Formula	Symmetry	Functional	Result
rhombohedral K$_{2}$TlYF$_{6}$	R3, rhombohedral	r²SCAN	in-plane (ab) hole effective mass 3.2 m₀; c-axis hole effective mass 3.0 m₀
orthorhombic Rb$_{5}$RuO$_{4}$F$_{2}$	Amm2, orthorhombic	r²SCAN	c-axis hole effective mass 7.1 m₀
monoclinic C$_{4}$H$_{6}$N$_{4}$O	P2$_{1}$/c, monoclinic	r2SCAN+rVV10	valence-band hole effective mass at an angle of 3° to a 4.9 m₀; effective hole mass parallel to b 11 m₀; m$_{h}$* (3° from c*) 17 m₀
triclinic C$_{18}$H$_{10}$F$_{8}$	P-1, triclinic	r2SCAN+rVV10	hole mass 15° off the bc-plane normal 1.2 m₀; m*$_{h}$ (7° off [1−1−1]) 6.2 m₀
CsCoPdF6	Imma	r2SCAN+U	effective hole mass parallel to b 1.2 m₀; c-axis hole effective mass 16 m₀; a-axis hole effective mass 33 m₀
Li2Tl3Br5	Immm	r2SCAN+rVV10	effective hole mass parallel to b 0.46 m₀; a-axis hole effective mass 0.63 m₀; c-axis hole effective mass 18 m₀
tetragonal gadolinium fluorosulfide	P4/nmm, tetragonal	r²SCAN	in-plane (ab) hole effective mass 0.52 m₀; c-axis hole effective mass 6.3 m₀
orthorhombic Ba$_{5}$GeSb$_{2}$	Pnma, orthorhombic	r2SCAN+rVV10	a-axis hole effective mass 0.91 m₀; effective hole mass parallel to b 1.0 m₀; c-axis hole effective mass 2.6 m₀
monoclinic K$_{3}$Tl$_{2}$RhO$_{6}$	C2/m, monoclinic	r²SCAN	effective hole mass parallel to b 2.6 m₀; valence-band hole effective mass at an angle of 4° to a 4.2 m₀; m$_{h}$* (4° from c*) 13 m₀
triclinic C$_{16}$H$_{8}$BrClF$_{3}$NO	P-1, triclinic	r2SCAN+rVV10	effective hole mass parallel to b 2.0 m₀; hole mass 6° off the bc-plane normal 3.6 m₀
monoclinic Sr$_{3}$AtO$_{7}$	Cm, monoclinic	r²SCAN	hole mass 12° off the bc-plane normal 3.6 m₀; effective hole mass parallel to b 4.5 m₀; hole band mass in a direction inclined at 12° to [001] 9.5 m₀
triclinic V$_{7}$O$_{13}$	P1, triclinic	r2SCAN+U	m*$_{h}$ (14° off [1−10]) 2.6 m₀; effective hole mass m$_{h}$ parallel to [110] 4.6 m₀